Calculated properties

Crystal & Space group & Functional & Result \\
\hline
Al2Cu2Zr & I4/mmm & DFT (r2SCAN) & field gradient Vzz (Zr) 4.99 ×10²¹ V/m²; field gradient's asymmetry (Zr) 0.00; quadrupole coupling size (Zr) 21.2 MHz; highest NQR line (Zr) 6.37 MHz; field gradient Vzz (Cu) 0.44 ×10²¹ V/m²; field gradient's asymmetry (Cu) 0.00 \\
CdEuSn & P63mc & DFT (r2SCAN) & volume 27.7 Å³/atom \\
Bi6ZnP2O14F2 & C2/c & DFT (r2SCAN) & nearest neighbours (P–O) 1.51 Å; nearest neighbours (P–F) 1.60 Å; nearest neighbours (Zn–O) 1.87 Å; nearest neighbours (Bi–O) 2.15 Å \\
Al5IrLaPt & Imm2 & DFT (r2SCAN) & reflectance (450 nm) 52 %; reflectance (550 nm) 54 %; reflectance (633 nm) 55 %; reflectance (650 nm) 56 % \\